Simulation summary

[optB86b-vdW] 4H-SnS2 (#186), isolated sheet, N = 2 layers: electron affinity = 5.46 eV [experiment: SnS2 (P-3m1): electron affinity 4.2 eV]
[B3LYP] WMoSe2Te2 (#156), neutral Mo_W center (site 1 of 2), 36-site supercell: theoretical widest gap near the Fermi level = 1.330 eV, theoretical gap between filled and empty levels = 1.330 eV